Calculated properties

We ran r2SCAN meta-GGA on a (010) film of Sr2FeTaO6 (about 11 Å thick, with S for the outermost O) and found that its ionization potential is 6.54 eV.